Computed values

Lu4Te3SO3 (space group C2) by DFT (r2SCAN) (remark: doubtful: the k-mesh, or the interpolation on it, may be too coarse) → strong-absorption onset (α = 10 μm⁻¹) 1.007 eV, optical reflectivity at a wavelength of 589 nm 16.41 %, refractive index n (λ = 589 nm) 2.143, extinction coefficient k at 589 nm 0.614
ScAg8Zn2, (110) film, about 8 Å thick (on the ordered crystal's own axes) by hybrid DFT (HSE06) → computed bandgap energy 0.00 eV
hexagonal H6 Hf1 K2(10-10) surface (space group No. 189), 16.3 Å thick by WC (remark: doubtful: it includes the strain energy of another functional's geometry) → γ_surf 0.40 J m-2
Sb2Se2Te (space group R-3m), Ta substituting for Sb, 1 in 14 by r2SCAN+rVV10 (remark: doubtful) → substitution energy -0.17 eV
rhombohedral O2 Rb1 Tm1(11-20) surface (space group No. 166), 3.4 Å thick by DFT (r2SCAN) → γ_surf 0.69 J m-2
rhombohedral Cu1 Ni2 Ru1(11-20) surface (space group No. 160), 5.1 Å thick by DFT (PBEsol) → density of states N(E) averaged over approximately E_F ± 0.2 eV 1.631 states/eV per atom, spin polarisation of the electronic states near the Fermi level -33.96 %, maximum local spin moment 0.605 μ_B
tetragonal Cu8 In1 (space group No. 139) by PET-MAD-S 1.6 (machine-learned potential) → E_form 0.02 eV atom⁻¹
tetragonal Al2 Ru3 W1(101) surface (space group No. 123), 11.4 Å thick by DFT (LDA) → work function 4.19 eV
ullmannite-type IrSbSe, substitutional Fe on the Ir site, substitution level 1/8 by DD-RSH-CAM → computed largest E_g near the Fermi energy 0.642 eV, computed occupied-unoccupied gap 0.642 eV, total spin magnetic moment of the cell 1 μ_B, maximum local spin moment 2.430 μ_B
hexagonal Ga1 La6 Sb2 (space group No. 189) by SevenNet-l3i5 (machine-learned potential) → E_form -0.78 eV atom⁻¹
rhombohedral Ba2 La1 O6 Ru1 (space group No. 148), substitutional Y on the La site, substitution level 1/4 by AM05 (remark: not the ground state; doubtful: the moment doesn't fit the electron count, so bands are partly filled on this k-mesh) → computed occupied-unoccupied gap 0.000 eV
In3Ga2Al3As8 (space group P222), Sn substituting for In (site 2 of 3), 1 in 6 by DFT (r2SCAN) → substitution energy 1.37 eV
tetragonal N4 Ti1 Zr3 (space group No. 139), neutral H in an interstitial position, 32-atom host supercell by r2SCAN+SOC → density of states N(E) averaged over approximately E_F ± 0.4 eV 0.376 states/eV per atom
SrInAlTe4 (space group P4/nbm), (100) surface, 8.2 Å film by HSE12 → IP 6.28 eV
normal spinel MgAl2O4, substitutional Mo on the Al site, substitution level 1/16 by hybrid DFT (HSE06) → computed largest E_g near the Fermi energy 3.815 eV, computed occupied-unoccupied gap 3.815 eV, total spin magnetic moment of the cell 3 μ_B
Ge1 I6 Mn2, 2D slab by hybrid DFT (HSE06) → IP 6.55 eV
Ru5NiAl6 (space group P4/mmm), Mo substituting for Ru (site 2 of 3), 1 in 20 by DFT (r2SCAN) → unit-cell edge length a 2.995 Å, lattice constant c 17.59 Å, average distance from the dopant site to its 8 nearest neighbors 2.680 Å, lattice volume change on a per-atom basis 0.847 %
tetragonal Al2 Nb3(100) surface (space group No. 127), 17.4 Å thick by hybrid DFT (HSE06) → work function 4.17 eV
Hf1 S2 Se2 V1, neutral vacancy on the S sublattice (next to 1 Hf and 2 V) in a sheet, 36-atom host supercell by DFT (r2SCAN) (remark: doubtful) → work function 5.70 eV
tetragonal Al8 Co1 Sc2 (space group No. 123), neutral C in an interstitial position, 33-atom host supercell by AM05 → density of states N(E) averaged over approximately E_F ± 0.4 eV 0.320 states/eV per atom
hexagonal Au1 Ba1 Mg1 (space group No. 187), substitutional Sr on the Ba site, substitution level 1/8 by DFT (r2SCAN) → substitution energy -0.05 eV
monoclinic Ni1 Pt1 Sb4 (space group No. 10), neutral vacancy on the Ni sublattice, 24-atom host supercell by DFT (r2SCAN) → mean outward relaxation of the nearest neighbours around the defect -0.047 Å, maximum host-atom displacement Δr_max 0.125 Å
tetragonal Se4 Sr5 Te1(001) surface (space group No. 87), 9.4 Å thick by BEEF-vdW → electron affinity 2.37 eV
L12 CrPt3(111) surface (space group No. 221), 4.5 Å thick by r2SCAN+SOC → work function 5.28 eV